First-principles data

Formula  Symmetry  System  Theory  Lattice thermal conductivity within one 100 nm grain (a) [W/(m K)]  Lattice thermal conductivity within one 100 nm grain (b) [W/(m K)]  Lattice thermal conductivity within one 100 nm grain (c) [W/(m K)]
strontium manganese sulfide (SrMn2S4)  Fdd2, no. 43  temperature: 300 K  r²SCAN  2.1  1.3  1.6
yttrium vanadium oxide (YVO3)  P63cm, no. 185  temperature: 600 K  r2SCAN+U  3.8  3.8  4.5
V2Si2O7  P-1, no. 2  temperature: 300 K  r2SCAN+U  5.2  5.2  4.9
strontium nickel oxide (SrNi2O4)  P21/m, no. 11  temperature: 300 K  r2SCAN+U  5.9  2.5  3.8